Computed values

Crystal & Case & Method & Remark & d_min(Cu-Ir) [Å] & net Bader charge of the Cu solute atom [e] & Normal expansion relative to the clean grain boundary [Å] \\
\hline
fcc Ir Σ9 (114)[1-10] symmetrical tilt grain boundary containing Cu & substituting for Ir, 0.8 solute atoms per nm² & r²SCAN & a lower structure may exist & 2.55 & 0.36 & -0.02 \\